Simulation summary

O vacancy near the interface of SiO<sub>2</sub> on 4H-SiC, polar (0001)/(000-1) faces, 3.4 Å into the amorphous SiO<sub>2</sub> from interface 1, the Si face (0001) of 4H-SiC against SiO<sub>2</sub>, site bonded to 2 Si | TASK (remark: one site in one model; shallow levels aren't counted) | stable charge with the Fermi level at the VBM of 4H-SiC 2 e | stable charge with the Fermi level at the CBM of 4H-SiC 0.00 e